DFT-r2SCAN predicts that Ba₄CoCuO₆ (space group C2/m) (remark: doubtful: the cell and its end members may not have kept one structure) has an energy relative to the composition-weighted average of Ba₂CuO₃ and Ba₂CoO₃ in their Immm forms of -38.86 meV/atom.